Computed values

r²SCAN+rVV10//rev-vdW-DF2 run on CH₃CH₂C(O)CCHCCHCH* dissociation into CH₃CH₂C(O)CCHC* and C₂H₂* on Mo(110) (remark: not checked against measurements) finished: reaction energy with each species adsorbed separately = -0.66 eV
rev-vdW-DF2//r²SCAN+rVV10 run on (0001) surface of ruthenium carrying 6.0 Cl per nm² on the terrace, etch step *RuOCl2 + *Cl → RuOCl3(g) (the Ru is an adatom, and takes Cl from the terrace), lateral cell area of 1.01 nm² (remark: not checked against measurements) finished: reaction energy to the adsorbed products, before desorption = 0.13 eV, ΔE_r to the lowest-energy adsorbed product found = -0.25 eV